Computed values

Sn3Nb2Se10 (C2/m, #12)
functional: mBEEF
remark: doubtful: it includes the strain energy of another functional's geometry
formation energy: -0.46 eV atom⁻¹

Ni6Ti4ScMg (I4/mmm, #139), -0.8% uniaxial strain along [110]
functional: PBEsol
average volume per atom: 13.7 Å³/atom

Co4Si5 (I4/mmm, #139)
functional: PBEsol
average volume per atom: 11.0 Å³/atom

Ga2Al2As3Sb (P3m1)
functional: HISS
bulk elastic modulus: 74 GPa

HgZnMg4As4 (P3m1, #156)
functional: TASK
optical absorption threshold at 10 per micron: 2.254 eV
optical reflectivity at a wavelength of 589 nm: 33.24 %
real refractive index (589 nm): 3.700
extinction coefficient κ (λ = 589 nm): 0.278
real refractive index (193 nm): 1.772
extinction coefficient κ (λ = 193 nm): 2.616

RuTiSrBaO6 (F-43m, #216), +4.5% uniaxial strain along [111]
functional: MS-PBEl
near-Fermi-level density of states (DOS, window half-width ≈ 0.2 eV): 0.227 states/eV per atom
electron spin polarization in an energy window around EF: -99.85 %
largest single-site spin moment (m_max): 1.387 μ_B

YTiMoIr2 (I-4m2)
functional: PBEsol
bulk elastic modulus: 181 GPa

Mg2Zn5O7 (Imm2), Imm2 order with 48% unlike pairs
functional: PBEsol
average volume per atom: 11.8 Å³/atom